Calculations on an osmium-on-titanium substitution in rutile TiO$_{2}$ in P4$_{2}$/mnm, No. 136 (charge +2, spin 1, about C2h symmetry, nucleus: Os with 6 O at 1.87 to 1.95 Å, part of the defect and with the most spin) with DD-PBE0 on HSE06 geometries (remark: transition-metal guests' couplings missed their lab check; the orbital term is left out, and may be large; the isotropic part lacks core polarization) yield a ¹⁸⁹Os hyperfine anisotropy (A$_{∥}$ − A$_{iso}$)/2 of 37.0 MHz.